First-principles data

formula  symmetry  case  functional  remark  result
CuSe2  Pnnm  (010) surface, 12.5 Å film  r2SCAN+rVV10  doubtful: it includes the strain energy of another functional's geometry  surface energy σ 0.47 J/m2
Ta2Rh2TeS7  -  sheet  RPBE  doubtful  VBM depth below vacuum 5.30 eV
TiSiO4  Cmmm  (100) surface, 9.4 Å film  SevenNet-0+D3(BJ) (machine-learned potential)  -  surface energy σ 1.17 J/m2
HfSn3S8  R-3m  substitutional Sb impurity at the S site (next to 3 Sn), site fraction 1/32  DFT-PBE  -  net spin magnetization integrated over the cell 1 Bohr magnetons; maximum local spin moment 0.176 Bohr magnetons